Relaxed structures from a DFT study of interstitial O near the interface of amorphous HfO2 on amorphous Al2O3

They can include metastable forms and reference structures, such as a clean host or a free molecule. Learned potentials proposed many of the starting structures, and made any amorphous part.

A periodic cell (Al52Hf40O159, charge -2), relaxed in r2SCAN:
251
Lattice="11 0 0 0 11 0 0 0 23.3476" pbc="T T T"
Al 7.799 5.676 0.001
Al 3.335 7.128 0.041
O 0.772 4.491 0.179
Hf 0.075 6.544 0.345
Hf 1.248 9.439 0.332
Hf 4.696 2.249 0.447
O 9.681 3.041 0.518
O 3.783 5.408 0.527
O 7.154 7.236 0.504
O 2.457 0.139 0.569
Hf 8.179 1.815 0.832
Hf 8.071 8.889 1
Hf 4.598 9.948 1.069
O 1.808 7.524 1.159
O 10.144 8.278 1.194
O 4.478 7.806 1.306
O 8.629 10.921 1.29
O 7.47 4.982 1.611
O 1.005 1.91 1.693
O 6.406 9.829 1.75
Hf 5.303 5.786 1.925
O 4.497 1.123 2.03
O 5.084 3.707 1.958
O 10.155 5.569 2.01
Hf 0.056 3.719 2.18
O 1.151 9.738 2.36
Hf 2.375 0.67 2.774
O 7.254 1.675 2.784
O 3.582 9.932 2.796
O 1.624 4.436 3.036
O 8.327 8.803 3.053
Hf 2.742 8.062 3.153
Hf 8.468 5.295 3.348
O 3.789 6.305 3.31
Hf 10.506 8.712 3.263
Hf 7.801 10.798 3.41
O 6.55 6.429 3.508
O 9.921 10.699 3.49
O 9.538 3.469 3.562
Hf 5.304 2.556 3.682
O 1.002 7.368 3.759
O 3.469 1.828 4.113
O 9.432 7.015 4.194
O 7.066 4.006 4.318
O 1.267 0.82 4.436
O 4.518 4.221 4.552
Hf 2.632 5.068 4.589
O 6.398 9.752 4.659
Hf 7.43 7.906 4.758
Hf 8.311 2.571 5.122
O 3.182 8.442 5.065
O 8.495 0.555 5.206
O 10.82 9.116 5.264
Hf 10.618 0.139 5.39
O 6.27 1.832 5.379
O 1.838 3.468 5.526
Hf 5.764 5.506 5.603
O 7.77 6.017 5.717
O 5.694 7.523 5.833
O 1.449 6.046 6.022
Hf 10.686 7.17 6.009
Hf 4.678 9.314 5.962
O 4.116 0.249 6.082
Hf 2.551 1.581 6.06
O 10.1 5.082 6.093
O 10.316 2.14 6.186
O 8.481 8.643 6.231
O 3.889 5.6 6.661
O 1.376 0.019 6.804
O 4.166 2.799 6.936
O 8.14 3.217 6.96
Hf 0.634 4.11 7.006
Hf 5.572 1.294 7.254
O 0.997 8.169 7.393
O 9.866 10.713 7.443
O 6.328 5.007 7.504
Hf 8.472 5.165 7.484
Hf 7.909 9.962 7.533
O 5.859 10.145 7.625
Hf 2.623 6.968 7.684
O 7.627 0.933 7.837
O 1.582 2.429 7.846
O 9.655 6.945 7.807
O 3.762 8.693 7.85
Hf 9.416 1.831 8.092
Hf 4.66 4.181 8.336
Hf 0.629 9.956 8.293
O 10.082 3.864 8.438
O 1.52 5.337 8.393
O 3.864 0.821 8.691
O 5.846 2.589 8.865
O 4.078 5.987 9.293
O 8.325 9.229 9.302
O 0.007 0.855 9.388
Hf 4.286 9.949 9.417
O 8.38 5.536 9.535
Hf 2.19 1.677 9.614
O 3.185 3.552 9.695
O 2.109 10.348 9.716
Hf 9.421 7.388 9.808
O 2.166 7.335 9.937
O 10.952 8.741 9.905
O 8.891 2.245 10.025
O 5.777 8.495 10.034
Hf 2.156 5.265 10.296
O 5.859 0.033 10.384
Hf 9.576 4.109 10.524
O 0.767 3.817 10.57
Hf 5.506 2.051 10.792
Hf 4.545 7.154 10.889
O 5.519 4.065 10.955
O 10.527 6.103 10.998
Hf 7.24 9.669 11.021
O 3.623 8.968 11.227
Hf 10.198 0.888 11.284
O 3.675 1.51 11.254
Hf 1.499 8.911 11.301
O 8.385 7.927 11.472
O 1.263 1.481 11.611
O 8.274 0.288 11.75
O 3.193 5.992 12.013
O 8.248 4.496 12.07
Al 6.51 4.809 12.112
O 6.147 6.555 12.06
O 10.973 10.14 12.096
O 10.154 2.735 12.155
Al 0.856 3.212 12.237
O 6.462 2.063 12.64
Al 2.721 1.233 12.736
Al 10.734 6.323 12.755
O 1.107 7.49 12.842
Al 7.504 7.398 12.952
O 6.834 9.145 12.979
O 0.628 4.82 13.106
O 2.12 10.475 13.213
Al 8.106 1.343 13.295
O 2.235 2.951 13.365
O 9.067 6.399 13.579
Al 2.707 6.644 13.618
O 4.222 0.67 13.665
O 9.801 0.727 13.7
O 6.59 4.609 13.891
Al 0.329 10.672 13.851
Al 8.377 4.556 13.974
O 3.536 8.211 14
Al 5.624 1.568 14.14
O 8.614 2.816 14.297
Al 3.565 10.034 14.252
O 7.01 0.497 14.519
O 4.364 5.871 14.482
Al 1.52 4.107 14.675
O 6.75 7.335 14.727
Al 6.831 9.731 14.654
O 0.868 1.21 14.863
Al 10.211 2.118 14.892
Al 4.895 7.537 15.004
Al 5.368 4.611 15.13
O 1.944 5.855 15.077
O 10.838 9.639 15.213
O 10.831 3.812 15.335
O 5.175 9.514 15.293
O 5.217 2.799 15.375
O 8.237 9.186 15.596
O 8.437 5.205 15.789
O 3.052 10.794 15.783
Al 8.22 7.299 15.852
Al 2.186 1.339 16.028
O 2.396 3.199 15.987
O 9.991 7.078 16.213
O 9.674 1.216 16.323
Al 9.342 10.416 16.335
Al 10.254 5.179 16.434
Al 0.067 8.453 16.505
O 4.309 7.349 16.673
Al 2.283 6.254 16.813
O 5.854 4.887 16.871
Al 4.347 10.285 16.987
Al 5.511 2.379 17.138
O 1.628 7.914 17.161
O 5.298 0.71 17.337
O 7.252 2.839 17.342
Al 7.639 4.651 17.312
O 0.734 5.492 17.355
O 7.375 7.158 17.458
Al 8.527 1.652 17.551
O 10.357 9.695 17.635
O 8.019 10.977 17.581
O 2.485 1.536 17.738
Al 2.541 3.376 17.779
Al 5.628 7.607 17.797
O 9.598 4.359 17.924
O 3.201 5.165 17.89
O 5.541 9.325 18.017
O 2.968 10.05 18.2
O 4.415 3.15 18.39
Al 4.911 4.964 18.448
Al 2.125 8.64 18.702
Al 6.885 10.25 18.677
O 1.175 3.528 18.952
Al 0.166 5.039 19.036
O 7.632 5.116 19.048
O 9.151 2.041 19.12
Al 2.705 0.491 19.244
O 5.327 6.568 19.154
Al 8.043 6.964 19.235
Al 10.706 10.359 19.25
O 9.765 6.843 19.495
O 7.708 8.867 19.459
O 0.878 0.614 19.556
Al 8.83 3.829 19.578
O 0.682 8.961 19.689
O 3.078 7.901 19.948
O 1.149 6.234 19.961
O 6.726 0.416 20.082
Al 1.018 2.29 20.21
O 5.364 4.42 20.248
O 2.773 1.978 20.273
Al 4 3.193 20.388
O 9.484 10.793 20.412
Al 8.29 1.267 20.524
O 10.275 4.212 20.547
Al 0.027 7.519 20.487
O 3.794 10.627 20.533
O 7.834 3.025 20.828
Al 2.719 6.287 20.795
O 7.285 6.978 20.934
Al 5.759 6.072 20.968
O 3.001 4.501 21.122
Al 7.289 8.71 21.165
Al 4.004 8.867 21.151
Al 5.302 0.278 21.26
O 5.092 2.22 21.412
O 5.699 9.357 21.485
Al 6.403 3.458 21.649
O 4.356 6.936 21.708
O 0.503 2.403 21.92
O 0.099 8.039 22.193
Al 9.565 10.653 22.18
O 8.506 1.046 22.296
Al 10.402 3.874 22.373
O 6.452 5.068 22.366
O 1.968 6.311 22.427
O 8.445 9.286 22.362
O 9.471 5.515 22.738
O 3.128 8.933 22.766
Al 2.515 4.542 22.908
O 0.137 10.933 22.894
O 5.159 0.351 23.032
O 2.836 2.773 23.234
Al 1.363 1.512 23.306
O 6.633 2.695 23.319

A periodic cell (Al52Hf40O159, charge -2), relaxed in r2SCAN:
251
Lattice="11 0 0 0 11 0 0 0 23.3476" pbc="T T T"
Al 3.293 7.172 0.006
O 0.805 4.497 0.192
Hf 0.057 6.492 0.311
Hf 1.163 9.581 0.329
Hf 4.734 2.254 0.459
O 9.745 3.061 0.547
O 3.763 5.46 0.531
O 7.163 7.359 0.532
O 10.208 9.931 0.541
O 2.561 0.119 0.663
Hf 8.195 1.903 0.858
Hf 8.269 9.025 1.013
Hf 4.558 9.936 1.003
O 1.724 7.629 1.144
O 4.395 7.822 1.335
O 9.819 7.694 1.413
O 8.399 0.105 1.607
O 1.043 1.83 1.587
O 7.472 5.029 1.573
O 6.347 9.763 1.804
O 5.071 3.774 1.946
Hf 5.342 5.845 1.859
O 4.515 1.166 2.072
O 10.205 5.391 2.084
Hf 0.097 3.613 2.177
O 1.074 9.745 2.487
Hf 2.393 0.666 2.761
O 7.098 1.884 2.763
O 3.595 9.935 2.786
O 1.705 4.326 3.013
Hf 2.82 8.056 3.074
Hf 10.634 8.374 3.162
O 8.487 9.111 3.216
Hf 8.491 5.248 3.288
O 3.849 6.319 3.309
Hf 7.299 10.903 3.343
O 9.52 3.382 3.548
O 6.599 6.46 3.503
Hf 5.268 2.662 3.669
O 1.115 7.137 3.7
O 3.448 1.841 4.131
O 9.414 6.959 4.191
O 1.192 0.865 4.402
O 7.066 4.018 4.382
Hf 2.565 5.158 4.534
O 8.876 0.525 4.558
O 4.48 4.283 4.583
Hf 7.461 7.947 4.703
O 6.29 9.721 4.721
Hf 8.325 2.489 5.026
O 3.141 8.425 5.027
O 10.757 9.141 5.044
O 6.357 1.593 5.216
Hf 10.711 0.113 5.476
O 1.839 3.526 5.541
Hf 5.761 5.549 5.611
O 7.758 6.088 5.787
O 5.7 7.547 5.84
Hf 2.562 1.63 6.043
Hf 4.603 9.267 5.99
O 4.09 0.23 6.082
O 10.087 5.108 6.118
O 1.391 6.077 6.067
Hf 10.564 7.19 6.077
O 10.27 2.072 6.183
O 8.515 8.626 6.238
O 3.875 5.628 6.713
O 1.367 0.031 6.816
O 4.22 2.778 6.876
O 8.127 3.193 6.894
Hf 0.642 4.149 7.023
Hf 5.573 1.243 7.188
O 0.927 8.213 7.352
O 9.858 10.648 7.433
O 6.316 4.987 7.51
Hf 8.434 5.127 7.476
O 7.659 0.857 7.556
Hf 7.881 9.863 7.582
Hf 2.571 6.954 7.694
O 5.834 10.116 7.665
O 1.593 2.445 7.832
O 9.614 6.944 7.854
O 3.704 8.685 7.865
Hf 9.38 1.824 8.062
Hf 4.674 4.16 8.341
O 10.069 3.825 8.422
O 1.484 5.347 8.433
Hf 0.625 9.954 8.352
O 3.855 0.811 8.679
O 5.864 2.518 8.818
O 4.068 5.96 9.318
O 10.988 0.851 9.37
O 8.35 9.238 9.363
Hf 4.284 9.948 9.423
O 8.375 5.506 9.539
Hf 2.191 1.683 9.611
O 3.191 3.541 9.682
O 2.109 10.35 9.741
Hf 9.418 7.352 9.858
O 10.954 8.727 9.924
O 8.823 2.212 9.985
O 2.155 7.325 9.954
O 5.782 8.481 10.031
Hf 2.163 5.253 10.325
O 5.872 0.016 10.38
Hf 9.566 4.064 10.51
O 0.779 3.784 10.558
Hf 5.525 2.03 10.77
O 5.562 4.054 10.876
Hf 4.552 7.142 10.892
O 10.533 6.067 11.004
Hf 7.229 9.649 11.061
O 3.686 1.51 11.241
O 3.63 8.959 11.232
Hf 10.194 0.843 11.279
Hf 1.51 8.895 11.338
O 8.38 7.905 11.501
O 1.265 1.451 11.598
O 8.271 0.271 11.76
O 3.205 5.978 12.027
O 10.142 2.698 12.105
O 8.255 4.466 12.055
Al 6.52 4.784 12.081
O 6.151 6.534 12.052
O 10.972 10.121 12.112
Al 0.847 3.176 12.228
O 6.459 2.068 12.625
Al 2.73 1.214 12.725
Al 10.742 6.288 12.764
O 1.112 7.463 12.844
Al 7.498 7.367 12.981
O 6.829 9.124 13.003
O 0.627 4.78 13.094
O 2.122 10.461 13.213
Al 8.114 1.35 13.293
O 2.227 2.918 13.356
O 9.075 6.359 13.567
Al 2.739 6.629 13.644
O 4.231 0.661 13.654
O 9.811 0.732 13.696
O 6.588 4.607 13.865
Al 0.328 10.669 13.876
Al 8.375 4.553 13.973
O 3.544 8.209 14.008
Al 5.624 1.575 14.138
O 8.623 2.814 14.286
Al 3.573 10.03 14.262
O 7.014 0.505 14.506
O 4.37 5.883 14.5
Al 1.515 4.084 14.672
O 6.762 7.31 14.739
Al 6.837 9.747 14.669
O 0.863 1.198 14.89
Al 10.204 2.105 14.92
Al 4.91 7.551 15.03
Al 5.389 4.623 15.133
O 1.937 5.835 15.073
O 10.828 9.632 15.224
O 10.827 3.8 15.332
O 5.186 9.516 15.294
O 5.227 2.816 15.361
O 8.227 9.189 15.618
O 8.423 5.194 15.787
O 3.055 10.788 15.781
Al 8.21 7.299 15.886
Al 2.199 1.335 16.037
O 2.397 3.197 15.983
O 9.982 7.069 16.202
O 9.648 1.208 16.341
Al 10.232 5.16 16.432
Al 9.332 10.408 16.377
Al 0.056 8.444 16.515
O 4.354 7.381 16.696
Al 2.238 6.232 16.819
O 5.869 4.873 16.877
Al 4.36 10.294 17
Al 5.513 2.401 17.135
O 1.627 7.904 17.15
O 5.286 0.737 17.284
Al 7.659 4.625 17.334
O 7.257 2.822 17.369
O 0.701 5.486 17.354
O 7.381 7.159 17.485
Al 8.532 1.641 17.61
O 8.029 10.963 17.628
O 2.527 1.547 17.733
O 10.357 9.676 17.655
Al 2.548 3.38 17.782
Al 5.649 7.641 17.836
O 9.562 4.319 17.904
O 3.204 5.175 17.874
O 5.568 9.363 18.049
O 2.97 10.05 18.194
O 4.421 3.168 18.399
Al 4.918 4.978 18.449
Al 2.126 8.638 18.691
Al 6.935 10.228 18.755
O 1.165 3.54 18.934
Al 0.144 5.052 19.048
O 7.633 5.1 19.071
Al 2.709 0.498 19.24
O 9.167 2.021 19.177
O 5.346 6.571 19.171
Al 8.048 6.944 19.268
Al 10.724 10.355 19.277
O 0.877 0.641 19.465
O 9.782 6.814 19.451
O 7.713 8.822 19.502
Al 8.822 3.805 19.608
O 0.697 8.949 19.698
O 1.163 6.242 19.941
O 3.099 7.904 19.921
O 6.791 0.409 20.146
Al 1.013 2.29 20.178
O 2.769 1.989 20.27
O 5.39 4.419 20.261
Al 4.009 3.194 20.395
O 10.253 4.271 20.535
Al 0.017 7.505 20.476
O 3.812 10.659 20.513
O 9.534 10.755 20.469
Al 8.381 1.221 20.638
Al 2.728 6.3 20.78
O 7.879 3.003 20.906
Al 5.752 6.078 20.986
O 7.306 6.954 20.986
O 3.022 4.521 21.111
Al 3.989 8.892 21.127
Al 7.271 8.7 21.22
Al 5.326 0.28 21.261
O 5.11 2.222 21.409
O 5.673 9.356 21.459
Al 6.415 3.481 21.651
O 4.348 6.94 21.703
O 0.546 2.536 21.876
O 10.986 7.959 22.188
O 0.658 0.062 22.341
Al 9.807 10.604 22.272
O 8.721 1.046 22.41
Al 10.407 3.883 22.365
O 6.422 5.093 22.41
O 1.963 6.332 22.41
O 8.338 9.407 22.365
O 3.154 8.951 22.74
O 9.455 5.486 22.755
Al 2.53 4.56 22.893
O 5.201 0.36 23.042
Al 1.478 1.512 23.152
O 2.895 2.781 23.192
O 6.641 2.71 23.308
Al 7.788 5.81 23.32

A periodic cell (Al52Hf40O159, charge -2), relaxed in r2SCAN:
251
Lattice="11 0 0 0 11 0 0 0 23.3476" pbc="T T T"
Al 7.808 5.698 0.025
Al 3.343 7.148 0.048
O 0.779 4.489 0.149
Hf 0.074 6.525 0.285
Hf 1.238 9.478 0.324
O 2.436 0.147 0.527
Hf 4.718 2.242 0.459
O 9.684 3.048 0.534
O 3.789 5.43 0.539
O 7.129 7.228 0.608
Hf 8.196 1.788 0.879
Hf 8.074 8.918 1.103
Hf 4.591 9.981 1.077
O 1.778 7.586 1.175
O 10.058 8.181 1.167
O 8.65 10.898 1.335
O 4.448 7.801 1.369
O 7.484 4.947 1.617
O 1.011 1.931 1.661
Hf 5.378 5.757 1.876
O 6.374 9.803 1.864
O 4.427 1.076 2.005
O 5.078 3.695 1.96
O 10.206 5.601 1.997
Hf 0.062 3.729 2.182
O 0.889 9.855 2.317
O 7.064 1.648 2.68
O 3.436 9.891 2.717
Hf 2.296 0.668 2.758
O 1.662 4.406 3.015
Hf 2.915 7.947 3.11
Hf 10.677 8.363 3.162
O 8.502 9.003 3.193
O 3.916 6.22 3.344
Hf 8.45 5.245 3.386
O 6.584 6.434 3.503
Hf 7.652 10.86 3.542
O 9.581 3.555 3.596
O 9.451 0.927 3.747
Hf 5.282 2.53 3.685
O 1.167 7.183 3.69
O 3.441 1.776 4.099
O 9.442 6.938 4.165
O 7.091 3.904 4.316
O 1.216 0.797 4.416
O 4.504 4.165 4.591
Hf 2.603 5.07 4.6
O 6.335 9.641 4.699
Hf 7.466 7.88 4.769
Hf 8.401 2.406 5.01
O 3.224 8.371 5.025
O 10.731 9.161 4.988
O 6.34 1.628 5.259
Hf 10.554 0.15 5.402
O 1.829 3.453 5.515
O 8.35 0.091 5.569
Hf 5.754 5.482 5.577
O 7.779 5.935 5.676
O 5.749 7.487 5.891
Hf 2.539 1.536 6.028
O 1.383 6.039 6.024
Hf 4.665 9.256 6.005
O 4.112 0.201 6.084
O 10.081 5.065 6.105
Hf 10.521 7.158 6.082
O 10.291 2.087 6.199
O 8.595 8.43 6.29
O 3.857 5.598 6.644
O 1.355 10.99 6.768
O 4.191 2.743 6.879
O 8.128 3.099 6.888
Hf 0.62 4.078 6.999
Hf 5.581 1.255 7.252
O 0.898 8.195 7.305
Hf 7.918 9.964 7.386
O 6.302 4.944 7.463
Hf 8.436 5.042 7.478
O 9.895 10.683 7.487
O 5.864 10.103 7.615
Hf 2.528 6.955 7.654
O 1.606 2.396 7.824
O 9.656 6.807 7.866
O 3.71 8.659 7.853
O 7.589 0.882 7.999
Hf 9.369 1.791 8.117
Hf 4.601 4.162 8.28
Hf 0.636 9.967 8.307
O 10.055 3.818 8.425
O 1.559 5.255 8.361
O 3.885 0.781 8.684
O 5.811 2.598 8.853
O 8.309 9.195 9.237
O 4.074 5.97 9.301
O 0.035 0.857 9.395
Hf 4.296 9.905 9.429
O 8.337 5.473 9.536
Hf 2.211 1.658 9.608
O 3.19 3.53 9.684
O 2.123 10.33 9.733
O 2.017 7.287 9.835
Hf 9.381 7.381 9.803
O 10.912 8.751 9.886
O 5.794 8.468 10.027
O 8.903 2.233 10.053
Hf 2.163 5.267 10.285
O 5.836 0.005 10.418
Hf 9.574 4.105 10.534
O 0.763 3.837 10.573
Hf 5.518 2.048 10.785
Hf 4.637 7.085 10.89
O 5.507 4.054 11.014
O 10.486 6.106 11.01
Hf 7.278 9.673 10.971
O 3.6 8.851 11.172
Hf 10.227 0.881 11.292
O 3.691 1.508 11.25
Hf 1.478 8.857 11.26
O 8.384 7.926 11.472
O 1.288 1.491 11.607
O 8.303 0.273 11.747
O 3.188 6.024 11.988
O 8.275 4.478 12.102
Al 6.538 4.771 12.149
O 6.195 6.522 12.082
O 0.009 10.129 12.095
O 10.174 2.725 12.167
Al 0.87 3.217 12.237
O 6.494 2.062 12.637
Al 2.742 1.238 12.737
Al 10.729 6.319 12.759
O 1.106 7.484 12.837
Al 7.522 7.409 12.962
O 6.844 9.146 12.963
O 0.636 4.823 13.111
O 2.145 10.497 13.234
Al 8.132 1.335 13.293
O 2.247 2.957 13.369
O 9.074 6.408 13.596
Al 2.711 6.661 13.61
O 4.249 0.68 13.666
O 9.827 0.718 13.704
O 6.613 4.596 13.925
Al 0.358 10.668 13.857
Al 8.4 4.548 14
O 3.545 8.222 14.007
Al 5.653 1.575 14.14
O 8.635 2.805 14.311
Al 3.585 10.049 14.264
O 7.032 0.495 14.521
O 4.381 5.874 14.473
Al 6.845 9.728 14.64
Al 1.532 4.115 14.678
O 6.76 7.345 14.736
O 0.883 1.215 14.883
Al 10.23 2.113 14.902
Al 4.905 7.542 15.006
Al 5.374 4.611 15.143
O 1.961 5.866 15.078
O 10.859 9.64 15.222
O 10.844 3.818 15.345
O 5.191 9.519 15.299
O 5.232 2.795 15.389
O 8.251 9.19 15.595
O 8.456 5.205 15.805
O 3.082 10.815 15.795
Al 8.234 7.306 15.858
Al 2.206 1.354 16.036
O 2.415 3.214 15.994
O 10.005 7.082 16.225
O 9.683 1.216 16.334
Al 9.354 10.417 16.339
Al 10.272 5.186 16.446
Al 0.081 8.457 16.515
O 4.319 7.344 16.677
Al 2.307 6.264 16.816
O 5.865 4.89 16.884
Al 4.371 10.297 16.997
Al 5.528 2.383 17.153
O 1.646 7.923 17.168
Al 7.651 4.657 17.323
O 5.324 0.714 17.369
O 7.27 2.844 17.358
O 0.755 5.503 17.363
O 7.387 7.162 17.468
Al 8.538 1.648 17.566
O 10.366 9.698 17.643
O 8.034 10.972 17.599
O 2.503 1.551 17.747
Al 2.559 3.39 17.787
Al 5.639 7.607 17.802
O 9.619 4.367 17.942
O 3.219 5.175 17.904
O 5.553 9.323 18.024
O 2.988 10.062 18.21
O 4.434 3.158 18.409
Al 4.929 4.968 18.465
Al 2.141 8.654 18.705
Al 6.894 10.25 18.693
O 1.191 3.539 18.957
Al 0.179 5.043 19.041
O 9.159 2.039 19.139
O 7.643 5.119 19.059
O 5.347 6.574 19.17
Al 2.715 0.503 19.252
Al 8.043 6.968 19.253
Al 10.706 10.368 19.261
O 9.767 6.858 19.503
O 7.703 8.861 19.488
O 0.882 0.624 19.555
Al 8.842 3.831 19.589
O 0.698 8.976 19.688
O 1.152 6.243 19.977
O 3.086 7.911 19.959
O 6.736 0.424 20.093
Al 1.023 2.298 20.206
O 2.78 1.988 20.285
O 5.383 4.425 20.274
Al 4.013 3.2 20.407
O 9.477 10.776 20.432
Al 8.298 1.271 20.548
Al 0.033 7.539 20.478
O 3.801 10.64 20.549
O 10.289 4.216 20.553
Al 2.725 6.299 20.802
O 7.855 3.036 20.854
Al 5.765 6.074 20.991
O 7.298 6.97 20.972
O 3.013 4.518 21.13
Al 7.292 8.705 21.198
Al 4.012 8.879 21.161
Al 5.318 0.282 21.267
O 5.104 2.224 21.432
O 5.704 9.36 21.489
Al 6.424 3.46 21.684
O 4.364 6.947 21.724
O 0.503 2.402 21.913
O 0.101 8.062 22.182
Al 9.536 10.632 22.203
O 8.494 1.035 22.321
Al 10.395 3.856 22.375
O 6.44 5.078 22.414
O 1.98 6.334 22.443
O 8.407 9.278 22.435
O 9.463 5.515 22.73
O 3.164 8.945 22.791
Al 2.533 4.548 22.915
O 0.116 10.936 22.874
O 5.202 0.343 23.044
O 2.862 2.782 23.226
Al 1.373 1.534 23.284
O 6.656 2.685 23.333
